Calculated properties

Compound	Symmetry	Case	Method	Remark	Result
α-Al2O3	R-3c	Sb on Al's site, charge -1, spin 1/2, about C3 symmetry, nucleus: Sb with 3 O at 2.08 Å, part of the defect and with the most spin	HSE	-	e²qQ/h for ¹²¹Sb 984 MHz; asymmetry of the EFG tensor 0.00; Voronoi spin population of the atom 0.537 electrons; integrated s spin density inside the atomic PAW sphere 0.004 electrons; integrated p spin density inside the atomic PAW sphere 0.455 electrons; d-orbital spin population in the atom's PAW sphere 0.009 electrons
quartz (SiO2)	P3221	antimony at the silicon position, charge 0, spin 1/2, about C1 symmetry, nucleus: Sb with 4 O at 1.90 to 1.99 Å, part of the defect and with the most spin	DD-PBE0 on HSE06 geometries	-	e²qQ/h for ¹²¹Sb -225 MHz; Voronoi spin population of the atom 0.391 electrons
diamond cubic Si	Fd-3m	carbon–antimony defect pair (C_Si–Sb_Si), charge 0, spin 1/2, about C3v symmetry, nucleus: Sb with 3 Si at 2.57 to 2.58 Å and 1 C at 2.58 Å, part of the defect, 2.58 Å from the atom with the most spin	PBEsol on HSE06 geometries	-	e²qQ/h for ¹²¹Sb -154 MHz; Voronoi spin population of the atom 0.112 electrons
beta-Si3N4	-	antimony at the nitrogen position, charge -1, spin 1/2, on the N site with 3 Si at a mean 1.74 Å, about Cs symmetry, nucleus: Sb with 3 Si at 2.36 to 2.39 Å, part of the defect, 2.36 Å from the atom with the most spin	HSE	this charge is never the stable one	e²qQ/h for ¹²¹Sb 387 MHz; asymmetry of the EFG tensor 0.40; Voronoi spin population of the atom 0.006 electrons; integrated s spin density inside the atomic PAW sphere -0.001 electrons; integrated p spin density inside the atomic PAW sphere -0.003 electrons; d-orbital spin population in the atom's PAW sphere 0.004 electrons
sinoite (Si2N2O)	-	antimony at the silicon position, charge 0, spin 1/2, about C1 symmetry, nucleus: Sb with 1 O at 1.98 Å and 3 N at 1.99 to 2.02 Å, part of the defect and with the most spin	HSE	-	e²qQ/h for ¹²¹Sb 178 MHz; asymmetry of the EFG tensor 0.88; Voronoi spin population of the atom 0.380 electrons; integrated s spin density inside the atomic PAW sphere 0.195 electrons; integrated p spin density inside the atomic PAW sphere 0.074 electrons; d-orbital spin population in the atom's PAW sphere 0.025 electrons